Q: What does r²SCAN give for Sc3Ti4WN8 (space group R-3m)?
A: The elastic shear modulus is 183 GPa and the modulus of elasticity in tension is 448 GPa.

Task: estimate the r²SCAN result for the (20-1) surface of ScTiNiSi2 (space group C2/m) (no spin).
Answer: WF 3.29 eV

Q: What does r²SCAN give for the (121) TaNb11Si11B surface (space group Imm2)?
A: The surface energy σ is 1.86 J/m2.

Task: estimate the r²SCAN result for the (301) trititanium pentoxide surface (space group C2/m).
Answer: surface energy σ 1.13 J/m2

Task: estimate the r²SCAN result for Pd4Be3P (space group I4/mmm).
Answer: average volume per atom 13.0 A^3/atom

Task: estimate the HSE result for La12BiMg3Al5Se27 (space group P1).
Answer: computed Eg^SOC 1.90 eV

Task: estimate the HSE result for zinc oxide (space group I-43m).
Answer: computed E_gap 2.98 eV
Experimentally, ZnO (P63mc) has a band gap of 3.4 eV (0 K).

Q: What does r²SCAN give for Cu23ZnAs7PoS32 (space group Cm)?
A: The mean sound velocity (Debye average) is 2.92 km s⁻¹, the fastest elastic wave speed in any crystal direction is 5.75 km s⁻¹, the min. single-crystal sound speed (all directions) is 2.39 km s⁻¹, the polycrystalline acoustic impedance is 23.6 MRayl and the minimum lattice thermal conductivity at room temperature (Cahill model) is 0.75 W m⁻¹ K⁻¹.